DFT results

Formula	Space group	Functional	Magnetization M [μB per atom]
Al17TiZr36C18	P-6m2, #187	r2SCAN	0.04